Simulation summary

carbon (C), sheet by DFT-LDA (remark: without LO-TO splitting) -> highest phonon wavenumber at q = 0 (without LO–TO splitting) 1597 cm^-1
MgZnO2 in Cmmm, started as Cmmm (form 1) by GGA-PBE -> unit-cell parameter a 7.881 Å, lattice parameter b 7.887 Å, c 3.302 Å, theoretical density 3.937 g/cm³, average nearest-neighbor distance 1.971 Å, d$_{min}$(Zn–any atom) 1.984 Å
YZn$_3$CoO$_6$ in R3m, rhombohedral by r²SCAN -> maximum site-projected spin moment 1.880 Bohr magnetons
InGaAlAs$_3$ in P3m1, trigonal, +1.5% [11-20] uniaxial strain by revPBE (remark: doubtful: the gap is so narrow that the bands may be crossed or inverted) -> calculated direct gap E$_g$,dir 0.040 eV